With DFT-r2SCAN, we obtain for Ir₂TiWO₈ (space group Cmm2) (-0.5% isotropic strain within the (100) plane) an a-axis length of 6.647 Å, a lattice parameter b of 6.687 Å, a unit cell dimension c of 5.886 Å, a ρ of 9.445 g/cm^3, a mean nearest-neighbour distance of 1.926 Å and a shortest O–neighbor distance in the first coordination shell of 1.866 Å.

With SCAN, we obtain for Au₂Mg₂Ba (space group I4/mmm) a volume per atom of 24.6 Å^3/atom.

Calculations on InSeS (space group C2/m) with DFT-r2SCAN (remark: doubtful) yield a me* of 0.37 m₀.

With DFT-PBEsol, we obtain for La₆As₂P₃Te (space group C2/m) a compression modulus of 74 GPa.